* NiTe in R-3m: LDA (remark: without LO-TO splitting) highest phonon wavenumber at q = 0 (without LO–TO splitting) 253 cm^-1